DFT results

PBE0-D3(BJ) gives gaseous VO(OH)3 a minimum V-O distance from the central atom to a ligand of 1.556 angstrom, a d_max(V-O), center to ligand of 1.764 angstrom, an intrinsic atomic orbital charge on the central V of 1.54 e and a q(V) of the central atom from Bader analysis of 2.30 e.